Ga3P2As in P3m1, -3% biaxial strain in the (0001) plane
functional: DFT (r2SCAN)
average volume per atom: 20 Å³ per atom

ScGaO3 in R-3c
functional: HISS
average volume per atom: 10 Å³ per atom